First-principles data

## rutile GeO2 (space group P42/mnm), Al on Ge's site next to Si on Ge's site, charge 0, spin 1/2, about Cs symmetry, nucleus: O with 3 Ge at 1.89 to 1.90 Å, 2.7 Å from the atom with the most spin, mean of 2 alike
DD-PBE0 on HSE06 geometries results
isotropic hyperfine parameter a for ¹⁷O: -2.08 MHz
¹⁷O dipolar hyperfine coupling T (A∥ = a_iso + 2T): -3.89 MHz
¹⁷O quadrupole coupling constant: 7.74 MHz
Voronoi atomic spin population ρ: 0.018 electrons

## gaseous Cr(C6H6)⁻, sextet, in loosely held pieces, anion of: (benzene)chromium
PBE0-D3(BJ)//ωB97X-D3(BJ) results
remark: the quartet is spin-contaminated, so the true gap may differ much
quartet-state electronic energy with respect to the sextet state: 0.65 eV

## Ti5Si3 (pentatitanium trisilicide) (space group P6_3/mcm, no. 193), La diffusion by exchange with a vacancy, on Ti's site, paired with a vacancy of Ti
DFT-r2SCAN results
La magnetic moment in the lowest-energy configuration: 0 Bohr magnetons
defect relaxation volume in the ground state: 10.7 Å^3
shortest La-Ti distance in the lowest-energy state: 2.67 Å
shortest La-Si distance in the lowest-energy state: 2.72 Å

## the gas-phase dissociative electron attachment e⁻ + VCp(OH) → V(OH)⁻ + Cp
r2SCAN-D4//ωB97X-D3(BJ) results
remark: not checked against measurements
thermochemical onset at 0 K: 3.94 eV